Formula, Case, Theory, Wiberg bond order (WBO) of the silicon–silicon bond to the leaving group, Partial charge on the central Si from IAO population analysis [e], IAO partial charge of the leaving silicon atom [e], Wiberg bond order (WBO) of the new silicon–oxygen bond
the intermediate in the aqueous oxidation of the Si-Si bond of SiF3-SiH(SiH3)2 (a cluster model of silicon) by H2O2, "3 further explicit waters, etchant at 1 mol/L, multistep oxidation; at this point: adduct", ωB97M-V/SMD//B3LYP-D4, 0.84, 1.67, -0.10, 0.52